First-principles data

A sheet of MoS2 (-1.2% biaxial strain in its plane) was studied in Stillinger-Weber (force field), where its energy relative to the unstrained cell equals 3.505 meV/atom and its mean in-plane stress, positive in tension equals -1.718 N/m.
Within MACE-MPA-0 (machine-learned potential), cubic BaZrO3 [Pm-3m, no. 221] (-2% biaxial strain in the (111) plane) is found to have an energy relative to the unstrained cell of 10.79 meV/atom and a mean in-plane stress, positive in tension of -5.712 GPa.
Within r2SCAN, cubic BaTiO3 [Pm-3m] (+0.5% uniaxial strain along [110]) is found to have an energy relative to the unstrained cell of 0.299 meV/atom and a uniaxial stress, positive in tension of 1.494 GPa.
LaCu2Si2 [I4/mmm, no. 139] (+4.5% uniaxial strain along [110]) was studied in PET-OMAD-S (machine-learned potential), where its energy relative to the unstrained cell equals 12.91 meV/atom and its uniaxial stress, positive in tension equals 5.384 GPa.
NaSi2N3 [Cmc21, no. 36] (-0.8% uniaxial strain along [010]) was studied in PET-OMAD-S (machine-learned potential), where its energy relative to the unstrained cell equals 0.568 meV/atom and its uniaxial stress, positive in tension equals -2.157 GPa.
Within EAM (force field), TaCo3 [R-3m, no. 166] (+2.4% biaxial strain in the (0001) plane, other dimensions held) is found to have an energy relative to the unstrained cell of 22.33 meV/atom and a mean in-plane stress, positive in tension of 11.53 GPa.
Within PET-OMat-S (machine-learned potential), a nanosheet of SiP (-1% biaxial strain in its plane) is found to have an energy relative to the unstrained cell of 2.045 meV/atom and a mean in-plane stress, positive in tension of -1.106 N/m.
Co6Pd [C2/m] (-2.4% biaxial strain in the (001) plane) was studied in MEAM (force field), where its energy relative to the unstrained cell equals 15.61 meV/atom and its mean in-plane stress, positive in tension equals -8.757 GPa.
HfTiO4 [P21/m, no. 11] (+2.4% uniaxial strain along [010]) was studied in SevenNet-l3i5+D3(BJ) (machine-learned potential), where its energy relative to the unstrained cell equals 2.827 meV/atom and its uniaxial stress, positive in tension equals 3.428 GPa.
SnSi3Ge4 [Amm2, no. 38] (-2% biaxial strain in the (010) plane) was studied in PBEsol, where its energy relative to the unstrained cell equals 8.593 meV/atom and its mean in-plane stress, positive in tension equals -2.976 GPa.
WTiCN [P-3m1, no. 164] (+1.5% biaxial strain in the (0001) plane) was studied in r2SCAN (remark: doubtful: it includes the strain energy of another functional's geometry), where its energy relative to the unstrained cell equals -2.457 meV/atom.
Sn2Ge3 [R-3m, no. 166] (-0.8% biaxial strain in the (0001) plane) was studied in PET-OMat-S (machine-learned potential), where its energy relative to the unstrained cell equals 1.263 meV/atom and its mean in-plane stress, positive in tension equals -0.891 GPa.